MgV2Se3 (P6_3/mcm, #193) / r2SCAN+rVV10 / energy of formation: -1.18 eV/atom
Zr2VSi (Pbcm, #57) / r2SCAN meta-GGA / energy of formation: -0.58 eV/atom
MgNiH2 (P4/mmm) / r2SCAN meta-GGA / energy of formation: -0.20 eV/atom
ZrTiCrMn3 (P6_3mc, #186) / r2SCAN meta-GGA / energy of formation: -0.10 eV/atom
KCuFe2S4 (Cc, #9) / r2SCAN meta-GGA / energy of formation: -0.76 eV/atom
WO (P-3m1, #164) / r2SCAN meta-GGA / energy of formation: -1.37 eV/atom
Zn8Se7S (F-43m, #216) / HSE06 hybrid DFT / energy of formation: -0.88 eV/atom
In3NbS6 (Imm2, #44) / r2SCAN+rVV10 / energy of formation: -0.89 eV/atom